First-principles data

CoNiAsP (Pmm2) / DFT (PBEsol) / ρ_calc 7.277 g/cc / average nearest-neighbour interatomic distance 2.318 Å / cell parameter a 3.469 Å / b-axis lattice constant 4.916 Å / length of lattice vector c 5.984 Å / average distance d_avg from As to the 6 nearest atoms 2.371 Å
RbCuTe (P4/nmm), cobalt atom occupying a copper lattice site, biaxial ε_∥ = +1% on (001), doping level 1/8 / DFT (PBE) (remark: doubtful: the moment doesn't fit the electron count, so bands are partly filled on this k-mesh) / total spin magnetic moment of the cell 2.112 μ_B / maximum site-projected spin moment 1.744 μ_B
Nb2Rh5Cu2Al5 (P4mm) / DFT (PBE) (remark: doubtful: the average over energy may be far from the value at the Fermi level itself, and can even change the other way) / DOS within ~0.4 eV of E_F 0.446 states/eV per atom
(11-20) KBiS2 surface (R-3m), 6.2 Å thick layer / DFT (PBE) / surface energy 0.50 J/m^2